crystal & case & functional & remark & impurity segregation energy at its preferred segregation site, relative to its preferred site in bulk ruthenium (negative if bound) [eV] \\
\hline
Ni at the (10-11)[1-210] symmetric tilt grain boundary in hcp Ru & 1.52 solute atoms per nm² & DFT (PBEsol) & the same calculation in r2SCAN missed its lab check & -0.50 \\